Task: estimate the GGA-PBE result for CsRbAu2 (space group Fm-3m).
Answer: formation energy per atom -0.29 eV/atom

Q: What does r²SCAN give for Sc3Co2NiC3 (space group Ama2)?
A: The formation energy per atom is -0.41 eV/atom.

Task: estimate the r²SCAN result for AgBaYTe3 (space group Cmcm).
Answer: formation energy per atom -1.49 eV/atom

Q: What does GGA-PBE give for Ba2GdBiO6 (space group C2/m)?
A: The formation energy per atom is -2.39 eV/atom.

Q: What does GGA-PBE give for TaMoN2 (space group P4/mmm)?
A: The formation energy per atom is -0.47 eV/atom.

Task: estimate the r²SCAN result for La2GeI2 (space group P-3m1).
Answer: formation energy per atom -1.51 eV/atom

Q: What does r2SCAN+rVV10 give for BeGaAsTe (space group R3m)?
A: The formation energy per atom is -0.44 eV/atom.

Q: What does r2SCAN+rVV10 give for Hf8B3Te6 (space group R-3m)?
A: The formation energy per atom is -0.84 eV/atom.

Experimentally, Na2Si2O5 (phase not stated) has a formation enthalpy of -595.4 kcal/mol (298 K).
Q: What does GGA-PBEsol give for Na2Si2O5 (space group Ccc2)?
A: The formation energy per atom is -2.55 eV/atom.

Task: estimate the GGA-PBE result for Cs2AcCl5 (space group Cmcm) (spin-unpolarized).
Answer: formation energy per atom -2.31 eV/atom

Task: estimate the r2SCAN+U result for NaMnFeO4 (space group Cmc21).
Answer: formation energy per atom -1.80 eV/atom

Task: estimate the r2SCAN+rVV10 result for KLa2Ru2Cl2 (space group Amm2).
Answer: formation energy per atom -1.29 eV/atom

Q: What does GGA-PBE give for TiWB2 (space group Amm2)?
A: The formation energy per atom is -0.79 eV/atom.

Task: estimate the r2SCAN+rVV10 result for CsCd4Sb3 (space group R-3m).
Answer: formation energy per atom -0.26 eV/atom

Task: estimate the HSEsol result for K2BrCl (space group I41/amd).
Answer: formation energy per atom -1.99 eV/atom

When V2O4 (P21/c) is measured, the formation enthalpy is -342 kcal/mol (298 K).
Q: What does r2SCAN+U give for VO2 (space group Im-3m)?
A: The formation energy per atom is -2.31 eV/atom.

As measured, UO3(H2O)2 (phase not stated) has a formation enthalpy of -446.2 kcal/mol (298 K).
Q: What does r2SCAN+rVV10 give for UO2(OH)2·H2O (space group Cc)?
A: The formation energy per atom is -1.90 eV/atom.

Task: estimate the r²SCAN result for Na7BaUP (space group P4/nmm).
Answer: formation energy per atom -0.23 eV/atom

Q: What does r²SCAN give for Sc3Sn (space group Pm-3n)?
A: The formation energy per atom is -0.45 eV/atom.

Task: estimate the r2SCAN+U result for Na2Fe5F12 (space group P-1).
Answer: formation energy per atom -2.58 eV/atom

Task: estimate the r2SCAN+rVV10 result for MgSeO3·H2O (space group Pmn21).
Answer: formation energy per atom -1.54 eV/atom

Task: estimate the r2SCAN+rVV10 result for C5H5NBrCl (space group P21/m).
Answer: formation energy per atom -0.14 eV/atom

Task: estimate the r²SCAN result for CaY2C (space group P-3m1) (spin-unpolarized).
Answer: formation energy per atom -0.28 eV/atom

When LaAsO4 (P21/c) is measured, the formation enthalpy is -1556.9 kJ/mol (298 K).
Task: estimate the r²SCAN result for LaAsO4 (space group I41/amd).
Answer: formation energy per atom -2.59 eV/atom